1. Sc$_3$Pd$_2$In$_4$ (P$\bar{6}$), neutral $\mathrm{Pd_{Sc}}$ defect, 27-atom supercell, elemental reference states: DFT-HSE06 (remark: doubtful: it includes the strain energy of another functional's geometry) formation energy 1.2 eV
2. LiVF$_6$ (C2/m), neutral $\mathrm{v_{F}}$ defect (site 1 of 2), periodic cell with 32 atoms: DFT-HSE06 calculated widest gap near the Fermi level 2.435 eV, calculated gap between filled and empty levels 1.249 eV, net spin moment of the cell 1 μB, largest spin moment on one atom 0.950 μB
3. AgInSeSO8 (Cm): DFT-r2SCAN bulk modulus 41 GPa
4. MgTe (magnesium telluride) (R$\bar{3}$m), neutral $\mathrm{He_{i}}$ defect, 28-atom cell, Mg-rich growth conditions: SevenNet-0 (machine-learned potential) (remark: doubtful: it includes the strain energy of another functional's geometry) formation energy -0.3 eV
5. (100) ordered Mg$_{0.25}$Zn$_{0.75}$O surface (I4/mmm), film thickness 8.5 Å: DFT-PBEsol ionization potential 4.9 eV
6. Na$_3$H$_2$I, film, in (100) orientation,, ~9 Å thick, indexed on the ordered crystal's axes, outermost Na replaced by K: DFT (LDA) electron affinity 1.2 eV
7. NbMoS2Se2 (Pmm2): HSE06+D3(BJ) density of states within about 0.4 eV of the Fermi level 0.333 states/eV per atom
8. trigonal Li3PrSb2 (P-3m1, trigonal): DFT-r2SCAN magnetic moment 0.4 μB/atom
9. rock-salt titanium(IV) carbide, $\mathrm{Si_{C}}$ defect, on 1 of 27 sublattice sites: MS0 (remark: doubtful: it includes the strain energy of another functional's geometry) substitution energy 3.6 eV
10. ordered In$_{0.5}$Ga$_{0.5}$P$_{0.75}$As$_{0.25}$, film, in (11$\bar{2}$0) orientation,, slab thickness of about 10 Å, surface indexed in the ordered cell: DFT-PBEsol ionization potential 5.2 eV
11. CdMn2Br6, neutral Br vacancy in a sheet, 36-atom cell, from the pure elements: DFT-PBEsol formation energy 3.0 eV
12. Y2ZnIn, (110) film, about 8 Å thick, with Cd for the outermost In: DFT-HSE06 work function 3.7 eV
13. (010) TaAu$_5$ surface (Amm2), film thickness 5.6 Å: DFT-r2SCAN (remark: doubtful: the cells may differ in a second way, such as a distortion that only some of them made, so their differences needn't come from the stated change) density of states within about 0.2 eV of the Fermi level 0.485 states/eV per atom
14. LiRuO3 (P21/m), (001) surface, 21.3 Å film: DFT-PBEsol calculated band gap 0.0 eV
15. Pt2Au2Cu3 (P-1): DFT-HSE06 density of states within about 0.4 eV of the Fermi level 0.278 states/eV per atom
16. CsBr (caesium bromide) (P6$_3$/mmc), (10$\bar{1}$0)-oriented surface, film thickness 12.9 Å: rMS-RPBEl (remark: doubtful: it includes the strain energy of another functional's geometry) surface energy 0.1 J/m2
17. (101) TiNi$_2$Si$_3$ surface (I4/mmm), film thickness 7.3 Å: PET-OMat-S (machine-learned potential) surface energy 1.8 J/m2
18. Ta$_3$Si$_2$ (P4/mbm), neutral $\mathrm{O_{i}}$ defect, 30-atom cell, Si-rich growth conditions: DFT (LDA) (remark: doubtful: it includes the strain energy of another functional's geometry) formation energy -2.6 eV
19. Ti2Al5 (P-1), neutral Al vacancy (site 1 of 3), 28-atom cell: HSEsol density of states within about 0.4 eV of the Fermi level 0.465 states/eV per atom
20. Mn (elemental manganese) (P6$_3$/mmc), neutral $\mathrm{Mn_{i}}$ defect, periodic cell with 36 atoms: DFT-r2SCAN largest shift of a host atom 0.948 Å
21. ZrVGe (I4/mmm), Ti substituting for V, 1 in 10: DFT-r2SCAN density of states within about 0.4 eV of the Fermi level 0.594 states/eV per atom
22. Cu2MoSe4 (I-42m), sheet, 3 layers: DFT-HSE06 electron affinity 4.2 eV
23. Ti$_2$CrGa$_2$ (P4/mbm): MACE-MPA-0 (machine-learned potential) volume 16 Å³/atom
24. V3FeGaSe8 (R3m): PBEsol+DMFT largest lasting moment of a d shell in the paramagnet 1.169 μB, largest instantaneous moment of a d shell 2.087 μB
25. Ge$_4$BiSb$_3$S$_4$Te$_6$ (Cm): DFT-HSE06 (remark: doubtful: it includes the strain energy of another functional's geometry) energy of mixing from Ge2Bi2S2Te3 and Ge2Sb2S2Te3 in the R3m structure 2.914 meV/atom
26. VIr8Ni2 (P-1): DFT-HSE06 density of states within about 0.4 eV of the Fermi level 0.691 states/eV per atom
27. NiSe (P42/mnm): DFT-HSE06 (remark: doubtful: it includes the strain energy of another functional's geometry) formation energy -0.2 eV/atom [lab value: NiSe (phase not stated): formation enthalpy = -74.893 kJ/mol, or -0.38811 eV/atom]
28. ScAgGa (P31m), neutral H interstitial, 27-atom cell, from the pure elements: DFT-HSE06 (remark: doubtful: it includes the strain energy of another functional's geometry) formation energy 0.0 eV
29. Ni$_2$Si (dinickel silicide) (Pmmn), neutral $\mathrm{V_{Ni}}$ defect (12-fold site), periodic cell with 36 atoms: DFT-HSE06 density of states within about 0.4 eV of the Fermi level 0.247 states/eV per atom
30. (010) Sc$_6$ZnAl$_5$ surface (Cmmm), film thickness 14.2 Å: SG4 density of states within about 0.2 eV of the Fermi level 0.575 states/eV per atom
31. V2MnPd8, (100) film, about 13 Å thick (on the ordered crystal's own axes): PBEsol+DMFT largest lasting moment of a d shell in the paramagnet 4.001 μB, largest instantaneous moment of a d shell 4.084 μB
32. BaCu$_3$S$_3$ (R$\bar{3}$), neutral $\mathrm{S_{Cu}}$ defect, periodic cell with 28 atoms: DFT-HSE06 density of states within about 0.4 eV of the Fermi level 0.426 states/eV per atom